First-principles data

| formula | symmetry | case | functional | result | lab value |
|---|---|---|---|---|---|
| AuHfTi | P4/nmm, No. 129 | - | r2SCAN | density 12.63 g/cm3; mean nearest-neighbour distance 2.858 Å; lattice parameter a 3.151 Å; length of lattice vector c 11.21 Å; average distance from the Au site to its 13 nearest neighbors 3.011 Å | - |
| CdMgO₄Zn₂ | P4̄2m, No. 111 | - | r2SCAN | density 5.370 g/cm3; mean nearest-neighbour distance 2.003 Å; lattice parameter a 4.697 Å; length of lattice vector c 4.645 Å; average distance from the O site to its 4 nearest neighbors 2.030 Å | - |
| CN₂O₃Y₆ | C2/m, No. 12 | - | r2SCAN | density 5.917 g/cm3; mean nearest-neighbour distance 2.425 Å; lattice parameter a 5.982 Å; cell length b 10.36 Å; length of lattice vector c 5.971 Å; β angle of the conventional unit cell 109.5 ° | - |
| La₃O₁₂Si₂Y₂ | C2/m, No. 12 | - | r2SCAN | density 5.476 g/cm3; mean nearest-neighbour distance 2.039 Å; lattice parameter a 12.57 Å; cell length b 5.699 Å; length of lattice vector c 7.523 Å; β angle of the conventional unit cell 108.6 ° | - |
| WNbCSn | P-6m2 | - | r2SCAN | density 11.03 g/cm3; mean nearest-neighbour distance 2.352 Å; lattice parameter a 3.231 Å; length of lattice vector c 13.57 Å; average distance from the W site to its 3 nearest neighbors 2.118 Å | - |
| Hf5Cr | P4/mmm | - | r2SCAN | density 12.56 g/cm3; mean nearest-neighbour distance 2.993 Å; lattice parameter a 3.200 Å; length of lattice vector c 12.19 Å; average Hf-site bond length (first coordination sphere) 3.166 Å | - |
| Cr3IrN | Pm-3m | - | r2SCAN | density 11.08 g/cm3; mean nearest-neighbour distance 2.050 Å; mean nearest-neighbour (NN) distance of chromium for a coordination number of 2 1.893 Å | - |
| IrMgNiSc | F4̄3m, No. 216 | - | r2SCAN | density 8.739 g/cm3; mean nearest-neighbour distance 2.703 Å; lattice parameter a 6.243 Å; average distance from the Ir site to its 8 nearest neighbors 2.703 Å | - |
| LaS₃Zn₂ | P3̄m1, No. 164 | - | r2SCAN | density 5.236 g/cm3; mean nearest-neighbour distance 2.633 Å; lattice parameter a 3.730 Å; length of lattice vector c 9.627 Å; average distance from the Zn site to its 6 nearest neighbors 2.577 Å | - |
| AlGaSe₃ | Cc, No. 9 | - | r2SCAN | density 3.958 g/cm3; mean nearest-neighbour distance 2.377 Å; lattice parameter a 10.05 Å; cell length b 10.04 Å; length of lattice vector c 7.477 Å; β angle of the conventional unit cell 132.1 ° | - |
| Mo₃SSe₄Te | Cm, No. 8 | - | r2SCAN+rVV10 | density 6.531 g/cm3; mean nearest-neighbour distance 2.462 Å; lattice parameter a 5.823 Å; cell length b 10.44 Å; length of lattice vector c 6.388 Å; β angle of the conventional unit cell 90.06 ° | - |
| AuClS₂ | C222₁, No. 20 | - | HSE06+D3 | density 4.885 g/cm3; mean nearest-neighbour distance 2.156 Å; lattice parameter a 8.212 Å; cell length b 10.93 Å; length of lattice vector c 4.490 Å; average distance from the Cl site to its 2 nearest neighbors 2.466 Å | - |
| HgO₆Zn₅ | C2/m, No. 12 | - | r2SCAN | density 8.190 g/cm3; mean nearest-neighbour distance 2.076 Å; lattice parameter a 5.401 Å; cell length b 9.292 Å; length of lattice vector c 5.372 Å; β angle of the conventional unit cell 110.3 ° | - |
| ordered Sr₀.₇₅Ca₀.₂₅O | Pm3̄m, No. 221 | -0.5% uniaxial strain parallel to [001] | HSE06 | density 4.642 g/cm3; mean nearest-neighbour distance 2.531 Å; smallest first-neighbour distance of calcium 2.531 Å; longest Ca–neighbour distance in the first coordination sphere 2.546 Å; mean lateral strain ε_lat 0.111 % | - |
| VWRhAu | Pmmm | - | PBEsol | density 15.32 g/cm3; mean nearest-neighbour distance 2.687 Å; lattice parameter a 3.733 Å; cell length b 3.864 Å; length of lattice vector c 4.018 Å; average distance from the Au site to its 12 nearest neighbors 2.739 Å | - |
| BaS | P6₃/mmc, No. 194 | - | r2SCAN | density 4.316 g/cm3; mean nearest-neighbour distance 3.198 Å; lattice parameter a 4.402 Å; length of lattice vector c 7.767 Å; average distance from the S site to its 6 nearest neighbors 3.198 Å | BaS (Fm-3m): density = 4.25 g/cm³ (given as specific gravity) |